Computed values

HSE06 on r²SCAN geometries predicts that an O atom (bonded to 3 In and 1 Zn; 3.36 Å from the defect) at interstitial H (charge +1; as a hydroxyl; nearest metals Zn at 2.5 Å, Ga at 2.6 Å, In at 2.6 Å, In at 2.7 Å and In at 2.7 Å) in amorphous indium gallium zinc oxide with an atomic ratio of In:Ga:Zn = 2:3:1 (remark: such values missed their lab check; a learned potential made the glass) has a ¹⁷O NMR quadrupolar coupling parameter C_Q of -2.70 MHz.

LAK on r²SCAN geometries predicts that an O atom (bonded to 2 Ga and 1 Zn; 3.69 Å from the defect) at an O vacancy (charge +2; the missing O was bonded to 2 Ga and 1 Zn; nearest metals Ga at 2.0 Å, Ga at 2.1 Å, Zn at 2.1 Å, Ga at 2.2 Å and Ga at 3.2 Å) in Ga-Zn-O in the amorphous phase (Ga:Zn at. ratio 1:1) (remark: such values missed their lab check; a learned potential made the glass; includes a lasting rearrangement of the glass) has a ¹⁷O NMR quadrupolar coupling parameter C_Q of 5.53 MHz.

r2SCAN predicts that an O atom (bonded to 2 In and 2 Zn; to 3 In and 2 Zn without the defect; 2.98 Å from the defect) at an O vacancy (charge 0; the missing O was bonded to 3 In; nearest metals In at 1.7 Å, In at 2.3 Å, In at 2.5 Å, In at 3.0 Å and In at 3.2 Å) in amorphous In-Zn oxide (In:Zn = 2:1) (remark: such values missed their lab check; a learned potential made the glass; the structure isn't a minimum in HSE06) has a ¹⁷O NMR quadrupolar coupling parameter C_Q of 4.24 MHz and an EFG asymmetry parameter η of 0.44.

r2SCAN gives an O atom (bonded to 3 In and 1 Zn; 3.15 Å from the defect) at an O vacancy (charge +2; the missing O was bonded to 1 In and 2 Zn; nearest metals In at 2.2 Å, Zn at 2.3 Å, Zn at 2.5 Å, In at 3.2 Å and In at 3.7 Å) in In-Zn-O in the amorphous phase (In:Zn at. ratio 5:1) (remark: such values missed their lab check; a learned potential made the glass) a ¹⁷O NMR quadrupolar coupling parameter C_Q of 1.68 MHz and an EFG asymmetry parameter η of 0.74.

r2SCAN gives an O atom (bonded to 2 In and 1 Ga; 3.19 Å from the defect) at an O vacancy holding one H (charge +1; as H on metal; the missing O was bonded to 3 In and 1 Zn; nearest metals In at 2.1 Å, In at 2.2 Å, Zn at 2.6 Å, In at 2.7 Å and Zn at 2.9 Å) in amorphous In-Ga-Zn oxide (In:Ga:Zn = 3:1:1) (remark: such values missed their lab check; a learned potential made the glass) a ¹⁷O NMR quadrupolar coupling parameter C_Q of 5.39 MHz and an EFG asymmetry parameter η of 0.34.

LAK on r²SCAN geometries predicts that an O atom (bonded to 3 Ga; 3.52 Å from the defect) at interstitial H (charge -1; as a hydroxyl; nearest metals Ga at 2.3 Å, Ga at 2.8 Å, Ga at 2.8 Å, Ga at 2.8 Å and Ga at 3.2 Å) in In-Ga-O in the amorphous phase (In:Ga at. ratio 1:5) (remark: such values missed their lab check; a learned potential made the glass; the structure isn't a minimum in HSE06; metals trap two of the electrons, and in HSE06 such forms are almost never as stable as charge +1) has a ¹⁷O NMR quadrupolar coupling parameter C_Q of 5.27 MHz.

HSE06 on r²SCAN geometries predicts that an O atom (neighbours Zn at 1.95 Å (which has 4 O), Zn at 2.00 Å (4 O), Ga at 2.04 Å (4 O), Zn at 2.05 Å (4 O); 2.57 Å from the defect) at interstitial H (charge -1; as H on metal; nearest metals Ga at 1.7 Å, Zn at 1.7 Å, Ga at 2.6 Å, Zn at 2.9 Å and Zn at 3.3 Å) in Ga-Zn-O in the amorphous phase (Ga:Zn at. ratio 1:2) (remark: such values missed their lab check; a learned potential made the glass; usually not the lowest form at this charge) has a ¹⁷O NMR quadrupolar coupling parameter C_Q of 2.90 MHz and an EFG asymmetry parameter η of 0.40.

r2SCAN predicts that an O atom (bonded to 4 In and 1 Ga; 3.23 Å from the defect) at an O vacancy holding one H (charge -1; as H on metal; the missing O was bonded to 1 In and 2 Ga; nearest metals Ga at 1.6 Å, Ga at 1.6 Å, In at 2.3 Å, In at 3.4 Å and Ga at 3.6 Å) in In-Ga-O in the amorphous phase (In:Ga at. ratio 1:1) (remark: such values missed their lab check; a learned potential made the glass; metals trap two of the electrons, and in HSE06 such forms are almost never as stable as charge +1; the sign means little, as η is near 1) has a ¹⁷O NMR quadrupolar coupling parameter C_Q of 1.96 MHz and an EFG asymmetry parameter η of 0.94.

r2SCAN gives an O atom (bonded to 3 Ga; 3.16 Å from the defect) at interstitial H (charge -1; as a hydroxyl; nearest metals Ga at 2.3 Å, Ga at 2.5 Å, Ga at 2.5 Å, Ga at 2.6 Å and Ga at 2.7 Å) in amorphous In-Ga-Zn oxide (In:Ga:Zn = 1:4:1) (remark: such values missed their lab check; a learned potential made the glass; it may ionize in a larger cell; metals trap two of the electrons, and in HSE06 such forms are almost never as stable as charge +1) a ¹⁷O NMR quadrupolar coupling parameter C_Q of 4.62 MHz and an EFG asymmetry parameter η of 0.55.

HSE06 on r²SCAN geometries gives an O atom (bonded to 3 In at 2.06 to 2.14 Å) in amorphous indium gallium zinc oxide with an atomic ratio of In:Ga:Zn = 3:2:1 (defect-free, quenched sample 5) (remark: such values missed their lab check; a learned potential made the glass; the sign means little, as η is near 1) a ¹⁷O NMR quadrupolar coupling parameter C_Q of -3.94 MHz.

LAK on r²SCAN geometries gives an O atom (bonded to 3 In; 3.60 Å from the defect) at an O vacancy holding two H (charge +2; as one H on metal and a hydroxyl; the missing O was bonded to 1 Ga and 3 Zn; nearest metals Zn at 1.9 Å, Zn at 2.0 Å, Zn at 2.3 Å, Ga at 3.1 Å and Zn at 3.4 Å) in amorphous indium gallium zinc oxide with an atomic ratio of In:Ga:Zn = 2:1:3 (remark: such values missed their lab check; a learned potential made the glass) a ¹⁷O NMR quadrupolar coupling parameter C_Q of 4.39 MHz.

LAK on r²SCAN geometries gives an O atom (bonded to 1 In, 2 Ga and 1 Zn; 2.82 Å from the defect) at an O vacancy (charge 0; the missing O was bonded to 2 In and 1 Zn; nearest metals In at 1.9 Å, Zn at 2.3 Å, Zn at 2.6 Å, In at 2.7 Å and Zn at 3.2 Å) in amorphous indium gallium zinc oxide with an atomic ratio of In:Ga:Zn = 2:1:2 (remark: such values missed their lab check; a learned potential made the glass; it may ionize in a larger cell) a ¹⁷O NMR quadrupolar coupling parameter C_Q of 2.07 MHz.

LAK on r²SCAN geometries gives an O atom (bonded to 1 In, 1 Ga and 1 Zn; 2.95 Å from the defect) at an O vacancy (charge 0; the missing O was bonded to 3 In and 1 Ga; nearest metals In at 1.5 Å, Ga at 1.8 Å, In at 2.3 Å, In at 2.4 Å and Zn at 3.0 Å) in amorphous In-Ga-Zn oxide (In:Ga:Zn = 3:1:2) (remark: such values missed their lab check; a learned potential made the glass; it may ionize in a larger cell) a ¹⁷O NMR quadrupolar coupling parameter C_Q of 5.56 MHz.

HSE06 on r²SCAN geometries gives an O atom (bonded to 4 In; 3.99 Å from the defect) at an O vacancy holding one H (charge -1; as H on metal; the missing O was bonded to 2 In and 1 Ga; nearest metals Ga at 1.9 Å, In at 2.1 Å, In at 2.3 Å, In at 3.2 Å and Ga at 3.3 Å) in amorphous In-Ga oxide (In:Ga = 2:1) (remark: such values missed their lab check; a learned potential made the glass; metals trap two of the electrons, and in HSE06 such forms are almost never as stable as charge +1) a ¹⁷O NMR quadrupolar coupling parameter C_Q of 2.99 MHz.

r2SCAN gives an O atom (bonded to 2 Ga and 1 Zn at 1.81 to 1.99 Å) in Ga-Zn-O in the amorphous phase (Ga:Zn at. ratio 2:1) (defect-free, quenched sample 4) (remark: such values missed their lab check; a learned potential made the glass) a ¹⁷O NMR quadrupolar coupling parameter C_Q of 5.04 MHz and an EFG asymmetry parameter η of 0.57.

r2SCAN predicts that an O atom (bonded to 3 Ga and 1 Zn; to 2 Ga and 1 Zn without the defect; 2.42 Å from the defect) at an O vacancy holding one H (charge -1; as H on metal; the missing O was bonded to 2 Ga and 1 Zn; nearest metals Ga at 1.6 Å, Ga at 1.6 Å, Zn at 2.3 Å, Ga at 2.9 Å and Ga at 3.1 Å) in Ga-Zn-O in the amorphous phase (Ga:Zn at. ratio 5:1) (remark: such values missed their lab check; a learned potential made the glass; metals trap two of the electrons) has a ¹⁷O NMR quadrupolar coupling parameter C_Q of 3.74 MHz and an EFG asymmetry parameter η of 0.54.

HSE06 on r²SCAN geometries gives an O atom (bonded to 2 In and 2 Zn at 1.90 to 2.43 Å) in amorphous In-Zn oxide (In:Zn = 1:2) (defect-free, quenched sample 3) (remark: such values missed their lab check; a learned potential made the glass) a ¹⁷O NMR quadrupolar coupling parameter C_Q of -1.57 MHz.

HSE06 on r²SCAN geometries predicts that an O atom (bonded to 2 In and 1 Ga; to 3 In and 1 Ga without the defect; 2.20 Å from the defect) at an O vacancy (charge +2; the missing O was bonded to 1 In and 2 Ga; nearest metals Ga at 2.4 Å, In at 2.5 Å, Ga at 2.5 Å, In at 3.1 Å and Ga at 3.6 Å) in In-Ga-O in the amorphous phase (In:Ga at. ratio 1:2) (remark: such values missed their lab check; a learned potential made the glass; includes a lasting rearrangement of the glass) has a ¹⁷O NMR quadrupolar coupling parameter C_Q of 5.79 MHz.